DFT results

Q: What does r2SCAN give for TiVMo2N2 in Imm2, No. 44?
A: The electron-phonon coupling constant λ is 0.524 and the electrons' mean free path at 300 K is 3.876 nm.